Computed values

zinc blende GaN [F-43m, cubic], P = 1.5 GPa by HSE06@PBE -> calculated smallest direct gap 2.814 eV [measured: GaN (zincblende, F-43m) at ambient pressure: band gap 3.24 eV (300 K, direct)]
IF3 [Cmc2_1, orthorhombic] by revTPSS -> calculated smallest direct gap 2.106 eV